DFT results

| crystal | space group | system | method | remark | result |
|---|---|---|---|---|---|
| cubic Sc₂O₃ | - | gold at the scandium position (Au_Sc), on the 24d site with 6 O neighbours at a mean 2.12 Å | r²SCAN | - | gold Bader net charge at a total defect charge of +2 1.65 e; gold Bader net charge at a total defect charge of 0 1.18 e; gold Bader net charge at a total defect charge of -2 0.38 e |
| quartz (SiO₂) | P3₂21, trigonal | interstitial gold (Auᵢ) | r²SCAN | this charge state isn't settled | gold Bader net charge at a total defect charge of -2 -0.76 e |